NbTaC₂ (#187) ((101̄0) in-plane biaxial strain of +2.25%) was studied in PBEsol, where its c lattice constant equals 5.839 angstrom, its mass per unit volume equals 10.61 g cm⁻³, its mean NN distance equals 2.266 angstrom, its shortest C–X distance (X in the first shell) equals 2.264 angstrom, its longest C–X distance (X = first-shell neighbor) equals 2.292 angstrom and its relative change in the (101̄0) interplanar spacing equals -1.452 %.
Pb₃STe₂ (#139) was studied in r2SCAN, where its mean atomic volume equals 32.3 Å³ per atom.
Si3Fe (Fm-3m) was studied in AM05, where its heat of formation equals 0.08 eV per atom.
Ti₂GeO₆ (#21) was studied in rigid-ion Morse (force field), where its bulk modulus equals 98 GPa.
Within r2SCAN, a sheet of SnZr₃S₈ is found to have an electron effective mass of 0.18 m_e.
Within GFN1-xTB (tight binding), SnSi₉ (#82) (remark: without LO-TO splitting) is found to have a maximum zone-center phonon frequency (no LO-TO splitting) of 459 cm^-1.
Within PBEsol, AgCu2Sb (F-43m) (at 2 GPa) is found to have a frequency of the lowest Γ-point optical mode (negative values denote imaginary frequencies) of 71.10 cm^-1.
Within GFN1-xTB (tight binding), BN (boron nitride) (#187) (+3% (0001) biaxial strain, out-of-plane dimension fixed) is found to have a frequency of the lowest Γ-point optical mode (negative values denote imaginary frequencies) of 12.74 cm^-1.
Within SevenNet-0 (machine-learned potential), FePt2Ni9 (Cmmm) (+1.5% biaxial strain in the (001) plane) is found to have a ΔE vs. the undeformed cell of 2.509 meV/atom and an average in-plane normal stress (+ tensile, − compressive) of 2.154 GPa.
Within PBEsol, GaIn₅As₂P₄ (#1) is found to have a hole effective mass (harmonic mean over directions) of 0.097 m_e.
Within PW91, a sheet of Re₂SSe₃ (with the lattice vectors of W₂SSe₃) is found to have a D(E) averaged from about 0.2 eV below to about 0.2 eV above E_F of 0.343 states/eV per atom.
Within rigid-ion Morse (force field), SrO (strontia) (#129) (remark: doubtful: it relaxed to a cell whose proportions differ from the given one's by over 8%) is found to have a relative energy E_rel (reference: P63/mmc structure) of 49.43 meV/atom.
ZnFeYMg₃ (#65) was studied in PBE, where its largest atomic spin magnetic moment equals 2.060 μ_B.
Within PBEsol, VTiO₄ (#30) (-1% [001] uniaxial strain) is found to have a D(E) averaged from about 0.4 eV below to about 0.4 eV above E_F of 0.419 states/eV per atom, a spin polarisation of the electronic states near the Fermi level of 91.47 %, a largest atomic spin magnetic moment of 0.937 μ_B, a ΔE vs. the undeformed cell of 0.796 meV/atom and a uniaxial stress (+ tensile, − compressive) of -2.393 GPa.
stannite HgCu₂SiTe₄ (#121) was studied in PBEsol, where its bulk modulus equals 56 GPa.
AgNb (#129) was studied in r2SCAN, where its mean atomic volume equals 17.9 Å³ per atom.
AlGaInN₃ (#9) was studied in r2SCAN (remark: doubtful: it includes the strain energy of another functional's geometry), where its heat of formation equals -0.76 eV per atom.
WNbTe₄ (#31) (+2.4% (100) biaxial strain, out-of-plane dimension fixed) was studied in PBE, where its D(E) averaged from about 0.4 eV below to about 0.4 eV above E_F equals 0.393 states/eV per atom.
Within LDA, a sheet of InSe (indium(II) selenide) (ε_biax = -1.5% in plane) is found to have an ionisation energy of 6.14 eV.
tetragonal barium titanium oxide ((100) in-plane biaxial strain of +1.6%) was studied in PBE+U, where its frequency of the lowest Γ-point optical mode (negative values denote imaginary frequencies) equals -106.7 cm^-1.
Within PBE+D4, elemental bismuth-IV is found to have a D(E) averaged from about 0.4 eV below to about 0.4 eV above E_F of 0.527 states/eV per atom.
NiPtIr₂ (#47) was studied in PET-OMat-S (machine-learned potential) (remark: without LO-TO splitting), where its maximum zone-center phonon frequency (no LO-TO splitting) equals 212 cm^-1.
ScGaO3 (R-3) was studied in PBE, where its hole effective mass (harmonic mean over directions) equals 1.562 m_e.
Within PBE, ferroelectric orthorhombic hafnium dioxide (+0.5% [100] uniaxial strain) is found to have a lattice parameter a of 5.294 angstrom, a b-axis length of 5.041 angstrom, a c lattice constant of 5.075 angstrom, a mass per unit volume of 10.32 g cm⁻³, a mean NN distance of 2.067 angstrom and a shortest Hf–X distance (X in the first shell) of 2.039 angstrom. Experimentally, unstrained HfO2 (phase not stated) has a density of 10.2 g/cm³.